First-principles data

DFT-LDA gives monoclinic Hf0.5Zr0.5O2, space group P21/c, doped with cobalt (3.12% of cation sites) and containing 1.56% compensating oxygen vacancies (zero pressure, one Zr16Hf15CoO63 SQS) (remark: the gap is narrow, which makes responses unsure) a mean static dielectric constant at fixed strain of 18.3, a lowest eigenvalue of the clamped static dielectric tensor of 15.1, an intermediate principal static κ at fixed strain of 19.2 and a largest principal low-frequency dielectric constant, clamped (fixed strain) of 20.6.
DFT-LDA predicts that the monoclinic P21/c phase of HfO2 with 4.69% uncompensated vacancies on the O sublattice (Hf32O61 periodic cell, no epitaxial constraint, relaxed lattice) (remark: not checked against measurements) has a mean static dielectric constant at fixed strain of 18.1, an average high-frequency dielectric constant ε∞ of 5.77, a lowest eigenvalue of the clamped static dielectric tensor of 14.6, an intermediate principal static κ at fixed strain of 18.8 and a largest principal low-frequency dielectric constant, clamped (fixed strain) of 20.9.
r²SCAN predicts that tetragonal P42/nmc HfO2 with Sc and Nb substituting 12.5% and 12.5% of the cations, respectively (zero pressure, one Hf24Sc4Nb4O64 SQS) (remark: the same calculation in r2SCAN+rVV10 missed its lab check; the tetragonal cell is distorted, and is tetragonal only on average) has a mean static dielectric constant at fixed strain of 50.8, a lowest eigenvalue of the clamped static dielectric tensor of 18.6, an intermediate principal static κ at fixed strain of 46.8 and a largest principal low-frequency dielectric constant, clamped (fixed strain) of 87.1.
GGA-PBEsol gives the tetragonal polymorph of HfO2 (P42/nmc) with silicon replacing 6.25% of the host cations (epitaxially strained to the (111) plane of the polar phase at 0% biaxial strain, in its own lowest-energy orientation, single Hf30Si2O64 SQS) (remark: the same calculation in r2SCAN+rVV10 missed its lab check; the tetragonal cell is distorted, and is tetragonal only on average; linear only in small fields; functionals disagree widely) a mean static dielectric constant at fixed strain of 56.2, a static relative permittivity perpendicular to the film plane, strain held fixed, 4-fold axis inclined about 55° to the normal of 56.4, a lowest eigenvalue of the clamped static dielectric tensor of 20.4, an intermediate principal static κ at fixed strain of 42.0 and a largest principal low-frequency dielectric constant, clamped (fixed strain) of 106.2.
GGA-PBEsol predicts that a (110) superlattice of perovskite SrTiO3 and LaAlO3 (1 and 1 cation planes in turn, stress-free, space group Pmma, pseudocubic axes a ≤ b, single domain at 0 K and fixed strain) (remark: the same calculation in r2SCAN+rVV10 missed its lab check; its symmetry isn't settled; omits the quantum motion that keeps real SrTiO3 non-polar) has an average static dielectric constant of 44.4, a static dielectric constant along the stacking direction of 55.9, a static κ along the a axis of 40.6, an εb(0) of 40.6 and a static permittivity parallel to the c axis of 51.9.
r2SCAN+rVV10 predicts that charge-compensated Cd-doped tetragonal Hf0.5Zr0.5O2 (P42/nmc) with Cd on 9.38% of cation sites and vacancies on 4.69% of O sites (zero pressure, one Zr15Hf14Cd3O61 SQS) (remark: this method missed its lab check; the tetragonal cell is distorted, and is tetragonal only on average; the cell is held, and may deform if free) has a mean static dielectric constant at fixed strain of 36.2, a lowest eigenvalue of the clamped static dielectric tensor of 24.2, an intermediate principal static κ at fixed strain of 32.0 and a largest principal low-frequency dielectric constant, clamped (fixed strain) of 52.6.
GGA-PBEsol gives polar orthorhombic (Pca21) Hf0.5Zr0.5O2 ((101) film at -2% biaxial strain, one quasi-random Hf16Zr16O64 cell) (remark: not checked against measurements) a mean static dielectric constant at fixed strain of 23.0, a static dielectric constant perpendicular to the film plane at constant strain of 23.7, an average high-frequency dielectric constant ε∞ of 5.34, a static k value along the long a-axis at fixed strain of 20.7, an ε22^S (static) of 24.1 and a polar-axis (c) static dielectric constant, strain-clamped of 24.3.
DFT-LDA gives polar orthorhombic ZrO2 (space group 29) with a cation-site Ti fraction of 6.25% ((001) film, equibiaxial strain -1%, one SQS realization, cell contents Zr30Ti2O64) (remark: not checked against measurements) a mean static dielectric constant at fixed strain of 25.4, a static dielectric constant perpendicular to the film plane at constant strain of 26.7, an average high-frequency dielectric constant ε∞ of 5.64, a static k value along the long a-axis at fixed strain of 21.9, an ε22^S (static) of 27.6 and a polar-axis (c) static dielectric constant, strain-clamped of 26.7.
DFT-LDA predicts that the RP-type layered perovskite Sr4Ti3O10 ((001) film clamped to the lattice of SrVO3, space group Cmce, the ideal Ruddlesden-Popper cell's axes a ≤ b, single domain at 0 K and fixed strain) (remark: the same calculation in r2SCAN+rVV10 missed its lab check) has an average static dielectric constant of 65.8, a zero-frequency dielectric constant for E ⊥ film plane of 45.0, a static κ along the a axis of 76.2, an εb(0) of 76.2 and a static permittivity parallel to the c axis of 45.0.
r²SCAN gives monoclinic (P21/c) Hf0.5Zr0.5O2 with La on 6.25% and Sc on 6.25% of cation sites and compensating vacancies on 3.12% of O sites (zero pressure, one Hf14Zr14La2Sc2O62 SQS) a mean static dielectric constant at fixed strain of 19.4, a lowest eigenvalue of the clamped static dielectric tensor of 16.6, an intermediate principal static κ at fixed strain of 20.1 and a largest principal low-frequency dielectric constant, clamped (fixed strain) of 21.5.
HSE gives polar orthorhombic (Pca21) HfO2 with La on 3.12% of the cation sites and F on 1.56% of the anion sites (stress-free, one quasi-random Hf31LaO63F cell) a mean static dielectric constant at fixed strain of 21.2, a static k value along the long a-axis at fixed strain of 18.8, an ε22^S (static) of 22.8 and a polar-axis (c) static dielectric constant, strain-clamped of 21.9.
DFT-LDA predicts that anatase TiO2 with 3 Ti replaced by Ga plus 1 Ga interstitial per 12 f.u. (most stable of the configurations tested, unstressed P1 structure, axes as in ideal anatase with a ≤ b, single-domain constant-strain values at 0 K) (remark: the same calculation in r2SCAN+rVV10 missed its lab check) has an average static dielectric constant of 33.4, a static κ along the a axis of 41.4, an εb(0) of 36.4 and a static permittivity parallel to the c axis of 22.4.